First-principles data

The (11-20) surface plane of rhombohedral BaSr2Mg2In2 (R-3m, No. 166) (10.4 Å thin film) was studied in DFT (PBEsol), where its surface energy per unit area equals 0.65 J/m^2.
A neutral barium monovacancy (V(Ba)) (site 2 of 2) in hexagonal BaSb (P-62m, No. 189) (36-atom supercell) was studied in r2SCAN+D3(BJ)-ATM (remark: doubtful: the moment doesn't fit the electron count, so bands are partly filled on this k-mesh), where its net spin magnetisation per cell equals 0.567 μB and its maximum site-projected spin moment equals 0.171 μB.
Within PET-OMAD-S+D3(BJ) (machine-learned potential), the (11-20) surface plane of pilsenite (Bi4Te3) (4.5 Å thin film) is found to have a surface energy per unit area of 0.64 J/m^2.
Aluminum at the germanium position (Al(Ge)) in tetragonal Hf2PdGe2 (P4/mbm, No. 127) (on 1 of 12 sublattice sites) was studied in DFT (r2SCAN), where its density of states within about 0.4 eV of the Fermi energy equals 0.367 states/eV per atom.
Within DFT (r2SCAN), the (1 1 0) surface plane of cubic Pd2AgSn (Fm-3m, No. 225) (6.8 Å thin film) is found to have an electron work function of 4.61 eV.
The (0 0 1) surface plane of clinopyroxene SrCoGe2O6 (7.9 Å thin film) was studied in hybrid DFT (HSE06), where its avg. NN distance rNN equals 1.828 Å, its geometric slab thickness excluding atomic radii equals 6.820 Å and its shortest interatomic distance d_min equals 1.694 Å.
Within DD-RSH-CAM, arsenic at the selenium position (As(Se)) (site 3 of 3) in monoclinic ordered GeS0.5Se1.5 (Cm, No. 8) (8.33% As doping) is found to have a computed largest energy gap near the Fermi level of 2.109 eV, a computed gap between the highest occupied and lowest unoccupied levels of 2.109 eV, a net spin magnetisation per cell of 1 μB and a maximum site-projected spin moment of 0.448 μB.
Within DFT (PBEsol), RbSeS2 (P1) is found to have a low-frequency dielectric constant of 15.2.
The (0 1 0) surface plane of monoclinic Mg2TaN3 (C2/m, No. 12) (13.9 Å thin film) was studied in HISS+SOC, where its valence band maximum below the vacuum level equals 5.31 eV.
Pd6CuGa (P4/mmm) was studied in HISS, where its density of states within about 0.4 eV of the Fermi energy equals 0.598 states/eV per atom.
Within DFT (r2SCAN), nickel at the aluminum position (Ni(Al)) in rhombohedral BaSrPdAl (R3m, No. 160) (on 1 of 7 sublattice sites) is found to have a substitution energy E_sub of 0.83 eV.
Within SOGGA, the (1 0 0) surface plane of double perovskite Sr2CoOsO6 (I4/m, No. 87) (8.2 Å thin film) is found to have a computed bandgap energy of 0.00 eV.
ScIrGa2 (Cmcm) was studied in DFT (PBEsol) (remark: without LO-TO splitting), where its maximum zone-center phonon frequency (no LO-TO splitting) equals 235 cm-1.
Within PBEsol+SOC, the (0 0 1) surface plane of orthorhombic Pu2Pt (Pnma, No. 62) (4.6 Å thin film) is found to have an electron work function of 2.77 eV.
Within DFT (PBEsol), tellurium at the arsenic position (Te(As)) (next to 4 In) in orthorhombic In5Ga2P5As2 (Imm2, No. 44) (on 1 of 4 sublattice sites) is found to have a substitution energy E_sub of 0.77 eV.
CuAl8 (I4/mmm) was studied in DFT (PBEsol), where its C33 equals 150.6 GPa, its C44 equals 48.24 GPa, its Poisson's ratio from the Hill-averaged bulk and shear moduli equals 0.279, its longitudinal acoustic velocity (polycrystalline average) equals 6.786 km s⁻¹, its polycrystalline transverse sound velocity equals 3.755 km s⁻¹ and its Debye temperature from elastic wave velocities equals 499.5 K.